{"formula": "NbTa8", "sg": "I4/mmm", "case": "(110) surface plane, t_film = 20.9 Å", "xc": "HSE06", "calculated band gap E_g [eV]": 0.00}
{"formula": "Br6Ga2Ra", "sg": "R3", "xc": "r2SCAN+D3(BJ)+SOC", "calculated band gap E_g [eV]": 3.59}
{"formula": "InGa2B2P5", "sg": "R3m", "case": "(11-20) surface, 7.3 Å film", "xc": "r2SCAN+D3(BJ)-ATM", "calculated band gap E_g [eV]": 0.92}
{"formula": "Br2Cl4CsRbTe", "sg": "I-4m2", "xc": "TM", "calculated band gap E_g [eV]": 2.40}
{"formula": "CuLaNiSi2", "sg": "I-4m2", "xc": "HSE06", "calculated band gap E_g [eV]": 0.00}
{"formula": "AlFe2", "sg": "I4_1/amd", "case": "(110) surface plane, t_film = 7.6 Å", "xc": "HSE06", "calculated band gap E_g [eV]": 0.00}
{"formula": "PdTe4V", "sg": "Cm", "case": "ultrathin sheet, N = 2 layers", "xc": "HSE06+D3(BJ)", "calculated band gap E_g [eV]": 0.00}
{"formula": "CN2Ti3", "sg": "P4/nmm", "case": "(100) surface plane, t_film = 9.0 Å", "xc": "HSE06", "calculated band gap E_g [eV]": 0.00}
{"formula": "PdPbF6", "sg": "R-3m", "case": "(11-20) surface, 3.7 Å film", "xc": "HSE12s", "calculated band gap E_g [eV]": 3.77}
{"formula": "FeHf4Zn", "sg": "P4/mmm", "xc": "LDA", "calculated band gap E_g [eV]": 0.00}
{"formula": "B2Nb4SSn", "sg": "P-6m2", "case": "(11-20) surface plane, t_film = 4.9 Å", "xc": "r²SCAN", "calculated band gap E_g [eV]": 0.00}
{"formula": "BiHfO6Sr2", "sg": "C2/m", "xc": "PBEsol", "calculated band gap E_g [eV]": 0.00}